PBE+D3 predicts that hexagonal MgZn₂O₃ [#186] has an E_rel (reference: P3m1 ordering, 33% unlike pairs) of 0.345 meV atom⁻¹.